First-principles data

1. Hg2ZnSTe2 in Cm: DFT (PBEsol) heat of formation -0.2 eV per atom
2. tetragonal intermetallic Mg2Zr2Zn in I4/mmm: r2SCAN+D3(BJ) heat of formation -0.1 eV per atom
3. monoclinic Te2AsPS in C2/m: DFT-LDA heat of formation 0.0 eV per atom
4. orthorhombic strontium sulfide (SrS3) in Aea2: DFT-LDA (remark: doubtful: it includes the strain energy of another functional's geometry) heat of formation -1.2 eV per atom
5. monoclinic TiC2O6 in P2_1/c: DFT (r2SCAN) (remark: doubtful: it relaxed to a cell whose proportions differ from the given one's by over 8%) heat of formation -2.0 eV per atom
6. LiSb3O4Cl2 in Amm2: hybrid DFT (HSE06) heat of formation -1.4 eV per atom
7. Zr5Ni2 in C2/c: r2SCAN+rVV10 heat of formation -0.2 eV per atom
8. Ca2Nb4IrPt3 in Amm2: DFT (r2SCAN) (remark: doubtful: it relaxed to a cell whose proportions differ from the given one's by over 8%) heat of formation -0.5 eV per atom
9. tetragonal intermetallic HfTi2Ga2 in P4/mbm: hybrid DFT (HSE06) (remark: doubtful: it includes the strain energy of another functional's geometry) heat of formation -0.4 eV per atom
10. HfTiNbMn3 in I4/mmm: rVV10 (remark: doubtful: it includes the strain energy of another functional's geometry) heat of formation -0.2 eV per atom
11. rhombohedral lutetium lead chloride (Lu2PbCl2) in R-3m, atomically thin sheet, 1-layer-thick film: PET-OMAD-S (machine-learned potential) (remark: doubtful: it includes the strain energy of another functional's geometry) heat of formation -1.3 eV per atom
12. Sc6NiGa5 in Cmmm: PET-OMat-S (machine-learned potential) heat of formation -0.6 eV per atom
13. orthorhombic magnesium mercury sulfide (Mg2HgS3) in Fdd2: r2SCAN-L (remark: doubtful: it includes the strain energy of another functional's geometry) heat of formation -1.1 eV per atom
14. LaLuO2Bi2S4 in Imma: r2SCAN+D3(BJ) heat of formation -2.0 eV per atom
15. orthorhombic In2BiSe2S2 in Imma: hybrid DFT (HSE06) (remark: doubtful: it includes the strain energy of another functional's geometry) heat of formation -0.4 eV per atom
16. rhombohedral Ca2AlGa3B4O14 in R3: DFT (r2SCAN) heat of formation -2.7 eV per atom
17. RuNiGe4 in I4/mcm: DFT-LDA heat of formation -0.2 eV per atom
18. monoclinic Sr2GeAs2 in P2_1/c: PBEsol+D3(BJ) heat of formation -0.9 eV per atom
19. monoclinic LaLu3Te2SeS in Pm: PET-OMAD-S (machine-learned potential) heat of formation -1.5 eV per atom
20. monoclinic Cs2SrGe2Se4 in C2/m: revTPSS (remark: doubtful: it includes the strain energy of another functional's geometry) heat of formation -1.1 eV per atom
21. monoclinic GeO2 in C2/m: DFT-LDA (remark: doubtful: it includes the strain energy of another functional's geometry) heat of formation -2.0 eV per atom [observed: GeO2 (quartz type, P3121): formation enthalpy = -131.7 kcal/mol]
22. tetragonal intermetallic TaTi6Nb5Al12 in I4mm: DFT (r2SCAN) heat of formation -0.4 eV per atom
23. tetragonal calcium silver phosphide (CaAg4P2) in P4_2/mnm: PET-OMat-S (machine-learned potential) heat of formation -0.3 eV per atom
24. Hf2SnSe6 in C2/m: optB88-vdW heat of formation -1.0 eV per atom
25. CrB-type ZrSi: AM05 (remark: doubtful: it includes the strain energy of another functional's geometry) heat of formation -1.1 eV per atom [observed: ZrSi (B27, Pnma): formation enthalpy = -35.3 kcal/mol (298 K)]
26. rhombohedral potassium scandium sulfide (KScS2) in R-3m: DFT-LDA (remark: doubtful: it includes the strain energy of another functional's geometry) heat of formation -2.0 eV per atom
27. SbSeO in C2, sheet, 1 layer: r2SCAN+D3(BJ) heat of formation -0.7 eV per atom
28. GdBiSO2 in Cm: MACE-MPA-0 (machine-learned potential) heat of formation -1.9 eV per atom
29. tetragonal intermetallic Nb5Pd2 in I4/mmm: PET-OMat-S (machine-learned potential) heat of formation -0.2 eV per atom
30. tetragonal scandium iron aluminum germanide (Sc2FeAl4Ge2) in I4/mmm: DFT (PBEsol) heat of formation -0.6 eV per atom
31. LaTeO in Cmce: hybrid DFT (HSE06) (remark: doubtful: it includes the strain energy of another functional's geometry) heat of formation -2.6 eV per atom
32. tetragonal Li2RaGeTe4 in I-42m: DFT (r2SCAN) heat of formation -1.0 eV per atom